Computed values

According to GFN1-xTB (tight binding), SnSi₃ [P4̄m2, tetragonal] (+3% biaxial strain parallel to (001)) has a lowest optical phonon at the zone centre (negative if imaginary) of 78.46 cm⁻¹.
At the DFT-r2SCAN level, Al₅GaSb₆ [Pmm2, orthorhombic] shows a lowest optical phonon at the zone centre (negative if imaginary) of 47.34 cm⁻¹, a mean electronic relative permittivity of 10.89 and a long-wavelength refractive index (mean over directions) of 3.300.
At the PET-OMAD-S (machine-learned potential) level, a 2D sheet of CuTe (in-plane εxx = εyy = +1%) shows a lowest optical phonon at the zone centre (negative if imaginary) of 64.04 cm⁻¹.
According to DFT-PBEsol, InAlN2 [R-3m] (-0.5% biaxial strain in the (0001) plane) has a lowest optical phonon at the zone centre (negative if imaginary) of 186.4 cm⁻¹ and a mean electronic relative permittivity of 7.293.
According to PET-OMat-S (machine-learned potential), Ni₃Co₂Si₁₀ [I4/mmm, tetragonal] has a lowest optical phonon at the zone centre (negative if imaginary) of 85.15 cm⁻¹.
According to DFT-PBEsol, V3Ru [Fm-3m] has a lowest optical phonon at the zone centre (negative if imaginary) of 245.2 cm⁻¹.
According to GFN1-xTB (tight binding), a 2D sheet of NbSSe (in-plane εxx = εyy = +0.75%) has a lowest optical phonon at the zone centre (negative if imaginary) of 137.7 cm⁻¹.
At the CHGNet 0.3.0 (machine-learned potential) level, Hf₃La₂K₂O₁₀ [I4/mmm, tetragonal] shows a lowest optical phonon at the zone centre (negative if imaginary) of -94.24 cm⁻¹.
According to DFT-PBEsol, Sn₂ZnNi [P3̄m1, trigonal] (pressurized to 5 GPa) has a lowest optical phonon at the zone centre (negative if imaginary) of 135.1 cm⁻¹.
At the DFT (LDA) level, MoSSe [P3m1, trigonal] shows a lowest optical phonon at the zone centre (negative if imaginary) of 163.7 cm⁻¹.
According to PET-MAD-S 1.6 (machine-learned potential), AlZr₄N₃ [P6₃/mmc, hexagonal] has a lowest optical phonon at the zone centre (negative if imaginary) of 49.60 cm⁻¹.
According to MACE-MPA-0 (machine-learned potential), AlYLa₂O₆ [Fm3̄m, cubic] has a lowest optical phonon at the zone centre (negative if imaginary) of -251.9 cm⁻¹.